Calculated properties

According to r2SCAN+rVV10//rev-vdW-DF2, the reaction Al(CH3)3* + CuI* → Al(CH3)3I* + Cu* on Al/Cu-terminated θ-CuAl2(101) (remark: the same calculation in rev-vdW-DF2 missed its lab check; the surface itself rearranges; no saddle was found on the path; further bonds break past the saddle; the top lies below the separated reactants or products) has an energy of the proposed path's top above the separately adsorbed reactants of 0.02 eV.